DFT results

When the (100) surface plane of CuZrSi2 in P4/nmm (7.4 Å film) is calculated with GGA-PBE, the density of electronic states g(E) within roughly 0.2 eV on either side of the Fermi level is 0.543 states/eV per atom.
When the (100) surface plane of MoWN2 in Imm2 (5.7 Å film) is calculated with GGA-PBEsol (remark: doubtful), the density of electronic states g(E) within roughly 0.2 eV on either side of the Fermi level is 0.362 states/eV per atom.